r2SCAN+rVV10 gives a three-Ga-backed As dangling-bond trap near the HfO$_{2}$-on-GaAs(110) interface (1.2 Å into the GaAs from interface 2, the lower (110) face of GaAs against HfO2, total charge 0, reaction: As• + NH3 → As-NH2 + H) (remark: one path at one site in one model; the released atom ends up bonded, not free; not checked against measurements) a relative energy of the initial state (zero: separated neutral dangling bond and NH$_{3}$ gas molecule) of -0.73 eV and a ΔE$_{FS}$ vs. DB⁰ + NH$_{3}$(g) of 1.18 eV.